{"compound": "amorphous SiO2 with 4.1×10¹⁴ OH/cm²", "system": "CF3C2H4SH adsorbed, 1.45 nm² slab cell, gas phase at 10 Pa", "method": "transition-state theory on ωB97M-V//r²SCAN+rVV10", "remark": "not checked against measurements; one patch of a glass that a learned potential made; the slab has a lower form", "log10 of the equilibrium fractional coverage by the intact molecule at 250 °C, ignoring reactions": -6.1}